ZrS [P4/nmm], (100) surface, 8.9 Å film / GGA-PBEsol / work function: 3.33 eV